Simulation summary

a-SiO2 (4.1 OH/nm²), band of the Mo-Cl stretch of Cl bonded to Mo (one mode per cell) at the reacting site after the step O-H* + O-MoCl4* → (O)2MoCl3* + HCl (earlier: MoCl5 binds at O-H and loses Cl as HCl), simulation cell of 1.5 nm² / PBEsol (remark: not checked against measurements; one small patch, and a learned potential made the glass; another conformer than in r2SCAN+rVV10; the product may have lower forms; less sure, as it couples to atoms that were held) / infrared intensity (per cell, field normal to the surface): 27 km/mol